Computed values

Cd5S4Te (space group R3m), +0.75% uniaxial strain along [0001]; SevenNet-0 (machine-learned potential); energy relative to the unstrained cell 0.260 meV/atom; uniaxial stress, positive in tension 0.398 GPa
WZ AlAs, +1.2% biaxial strain parallel to (10-10); r²SCAN; energy relative to the unstrained cell 3.214 meV/atom; mean in-plane stress, positive in tension 1.858 GPa
rhombohedral Sb (space group R-3m), +1% biaxial strain parallel to (0001); PBE; energy relative to the unstrained cell 1.690 meV/atom; mean in-plane stress, positive in tension 0.891 GPa
tetragonal Bi2O2Se (space group I4/mmm), under uniaxial strain of +1.5% in the [001] direction; PBEsol; energy relative to the unstrained cell 1.205 meV/atom; uniaxial stress, positive in tension 1.579 GPa
β-Zr2N2S, under uniaxial strain of -1.5% in the [1-100] direction; PET-MAD-S 1.6 (machine-learned potential); energy relative to the unstrained cell 1.608 meV/atom; uniaxial stress, positive in tension -2.318 GPa
orthorhombic NaGe3P3 (space group Pmc21), (001) biaxial strain, ε_∥ = -3%, ε_⊥ = 0; PET-OMat-S+D3(BJ) (machine-learned potential); energy relative to the unstrained cell 12.63 meV/atom; mean in-plane stress, positive in tension -3.326 GPa
W7Mo (space group P-4m2), -1.5% uniaxial strain along [110]; EAM (force field); energy relative to the unstrained cell 3.769 meV/atom; uniaxial stress, positive in tension -4.825 GPa
tetragonal ordered Hf0.5Zr0.5O2 (space group I41/a), under uniaxial strain of -0.8% in the [001] direction; PET-MAD-S 1.6 (machine-learned potential); energy relative to the unstrained cell 0.633 meV/atom; uniaxial stress, positive in tension -2.364 GPa
Hg2Zn2S3Se (space group P3m1), +2.4% biaxial strain in the (11-20) plane; PET-OMat-S (machine-learned potential); energy relative to the unstrained cell 8.023 meV/atom; mean in-plane stress, positive in tension 2.173 GPa
monoclinic ordered Ga0.75Al0.25N (space group Cm), +3% biaxial strain parallel to (001); GFN1-xTB (tight binding); energy relative to the unstrained cell 11.79 meV/atom; mean in-plane stress, positive in tension 4.784 GPa
Ga4Al3As7 (space group Cm), -1.2% biaxial strain in the (100) plane; GFN1-xTB (tight binding); energy relative to the unstrained cell 2.467 meV/atom; mean in-plane stress, positive in tension -1.468 GPa
hexagonal NbYN2S (space group P-6m2), under uniaxial strain of -0.5% in the [0001] direction; PBE; energy relative to the unstrained cell 0.234 meV/atom; uniaxial stress, positive in tension -0.878 GPa
triclinic Si2GeN4 (space group P1), under uniaxial strain of +1% in the [010] direction, other dimensions fixed; GFN1-xTB (tight binding); energy relative to the unstrained cell 0.906 meV/atom; uniaxial stress, positive in tension 2.572 GPa
tetragonal BiOCl (space group P4/nmm), under uniaxial strain of +4.5% in the [110] direction; MACE-MPA-0+D3(BJ) (machine-learned potential); energy relative to the unstrained cell 14.54 meV/atom; uniaxial stress, positive in tension 5.497 GPa
rhombohedral TaInK4Cl12 (space group R-3m), -3% biaxial strain parallel to (0001); PET-OMAD-S+D3(BJ) (machine-learned potential); energy relative to the unstrained cell 6.276 meV/atom; mean in-plane stress, positive in tension -1.441 GPa
monoclinic Au2PdPt (space group P2/m), under uniaxial strain of -0.75% in the [100] direction; EAM (force field); energy relative to the unstrained cell 0.264 meV/atom; uniaxial stress, positive in tension -0.714 GPa
orthorhombic Ta2O5 (space group Pmm2), +1% biaxial strain parallel to (001); SevenNet-0 (machine-learned potential) (remark: doubtful); energy relative to the unstrained cell 3.538 meV/atom; mean in-plane stress, positive in tension 4.347 GPa
rhombohedral ordered Ge0.4Si0.6 (space group R-3m), (11-20) biaxial strain, ε_∥ = +4.5%, ε_⊥ = 0; PBE; energy relative to the unstrained cell 47.33 meV/atom; mean in-plane stress, positive in tension 7.059 GPa
orthorhombic ordered InP0.4As0.4Sb0.2 (space group Imm2), (001) biaxial strain, ε_∥ = +3%, ε_⊥ = 0; GFN1-xTB (tight binding); energy relative to the unstrained cell 17.73 meV/atom; mean in-plane stress, positive in tension 3.112 GPa
SiO2 (space group P6222), -1.2% biaxial strain in the (10-10) plane; non-SCC DFTB (tight binding); energy relative to the unstrained cell 2.559 meV/atom; mean in-plane stress, positive in tension -2.626 GPa
cubic perovskite CsCdF3 (space group Pm-3m), +3% biaxial strain in the (111) plane, other dimensions held; PBEsol; energy relative to the unstrained cell 11.75 meV/atom; mean in-plane stress, positive in tension 3.656 GPa
monoclinic VTa2MoO8 (space group Cm), -0.5% biaxial strain parallel to (001); PET-OMat-S (machine-learned potential); energy relative to the unstrained cell 0.667 meV/atom; mean in-plane stress, positive in tension -1.563 GPa
3C-SiC (space group F-43m), +1% biaxial strain parallel to (001); PBE+D3(BJ); energy relative to the unstrained cell 2.720 meV/atom; mean in-plane stress, positive in tension 4.185 GPa
hexagonal Ni3Mo2P (space group P63/mmc), -0.75% biaxial strain parallel to (10-10); SevenNet-l3i5 (machine-learned potential); energy relative to the unstrained cell 1.866 meV/atom; mean in-plane stress, positive in tension -3.302 GPa
Na2NiO2 (space group Immm), +3% uniaxial strain along [100]; PET-MAD-S 1.6 (machine-learned potential); energy relative to the unstrained cell 7.942 meV/atom; uniaxial stress, positive in tension 6.979 GPa
Zn2SiO4 phase II, -3% biaxial strain parallel to (001); SevenNet-0 (machine-learned potential); energy relative to the unstrained cell 7.868 meV/atom; mean in-plane stress, positive in tension -3.365 GPa
WS2 (space group P63/mmc), +1% biaxial strain in the (0001) plane; PBE+D3(BJ); energy relative to the unstrained cell 3.078 meV/atom; mean in-plane stress, positive in tension 2.921 GPa
sinoite (Si2N2O), +1% biaxial strain parallel to (001); SevenNet-l3i5+D3(BJ) (machine-learned potential); energy relative to the unstrained cell 2.303 meV/atom; mean in-plane stress, positive in tension 3.118 GPa
monoclinic ordered K0.5Li0.5NbO3 (space group C2), +0.8% biaxial strain parallel to (001); PET-MAD-S 1.6 (machine-learned potential); energy relative to the unstrained cell 1.169 meV/atom; mean in-plane stress, positive in tension 1.688 GPa
AlCl3, two-dimensional crystal, ε_biax = +3% in plane; PET-OMat-S (machine-learned potential); energy relative to the unstrained cell 11.07 meV/atom; mean in-plane stress, positive in tension 1.428 N/m
orthorhombic ordered Ga0.75Al0.25P (space group Amm2), +0.75% biaxial strain parallel to (001); GFN1-xTB (tight binding); energy relative to the unstrained cell 0.799 meV/atom; mean in-plane stress, positive in tension 0.766 GPa
tetragonal SnZnPbSe4 (space group I-4), under uniaxial strain of +2% in the [001] direction; PBEsol; energy relative to the unstrained cell 0.726 meV/atom; uniaxial stress, positive in tension 0.431 GPa